DFT results

Ag1 Br3 Cl1 Rb1 in C2, monoclinic by r²SCAN+rVV10 -> net moment 0.00 μB/atom
Lu2BeB2C2 in Cmmm by r²SCAN -> net moment 0.00 μB/atom
MgO2 in Pa-3 by r²SCAN -> energy of formation -1.87 eV/atom; vs measured: formation enthalpy -148.9 kcal/mol (298 K)
Ge1 Sb4 Se4 in P3̄m1, trigonal by r²SCAN+D4 -> net moment 0.00 μB/atom
cesium sodium antimonide (CsNa₂Sb) in Fm3̄m, cubic by r²SCAN+rVV10 -> theoretical least direct gap 1.48 eV
Rb2NaMnF6 in I4/mmm by HSE06 -> narrowing of the HSE06 gap on aligning the spins 0.17 eV, HSE06 gap with parallel spins 3.52 eV
CdAs₂ (cadmium diarsenide) in Pna2₁, orthorhombic, gap: HSE06, wavelength: 589, thickness: 500 by r²SCAN+rVV10 with independent particles and HSE06's gap, where absorption reaches 1 per μm -> photon energy at which absorption reaches 1 per μm 1.74 eV
Ba2BC2N2(CN) in Imm2 by r²SCAN -> density 3.40 g/cm³, energy above competing phases 440 meV/atom, cohesive energy 5.66 eV/atom
CrVWO6 in P42nm by r²SCAN+U -> largest atomic moment 2.42 μB, magnetisation 0.00 T, lead of parallel spins over the best other order -6 meV per magnetic atom
As2 F7 La3 Mn2 in P4mm, tetragonal by r²SCAN+U -> theoretical band gap 1.13 eV
lead lutetium sulfide (PbLuS₂) in R3̄m, rhombohedral by r²SCAN -> net moment 0.00 μB/atom
RbBiP2O7 in Cm by DD-r²SCANH with spin-orbit coupling -> theoretical band gap 6.47 eV
Br5 Cl1 Li2 Zr1 in Cc, monoclinic by r²SCAN -> volume 27.7 Å³/atom
sodium beryllium silicide (Na₂BeSi₃) in Pmma, orthorhombic by r²SCAN+rVV10 -> net moment 0.00 μB/atom
1T-iron diiodide by PBEsol+DMFT at 600 K -> magnetic ions' share of the states at the poorer edge of that gap 85 %
cesium cadmium gallium sulfide (CsCdGaS₃) in P222₁, orthorhombic by HSE06 -> theoretical band gap 2.98 eV